| compound | symmetry | case | functional | remark | result |
|---|---|---|---|---|---|
| tetragonal Rh$_{3}$Cu | No. 139 | neutral antisite copper on the rhodium sublattice (Cu$_\text{Rh}$) (site 1 of 2), 32-site supercell, μ_Cu at the Cu-rich limit | vdW-DF3-opt1 | doubtful: it includes the strain energy of another functional's geometry | E$_{form}$ 0.54 eV |
| orthorhombic ScPt$_{2}$Si | No. 63 | (110) surface, 3.4 Å thick | r²SCAN | - | calculated band-gap energy 0.00 eV |
| monoclinic Pd$_{2}$Ni | No. 12 | (100) surface, 9.8 Å thick | GGA-PBEsol | - | surface energy σ 2.06 J/m² |
| Y2NiP | Amm2 | (010) surface, 11.6 Å film | r²SCAN | - | electronic density of states near the Fermi level (within about 0.2 eV) 0.871 states/eV per atom |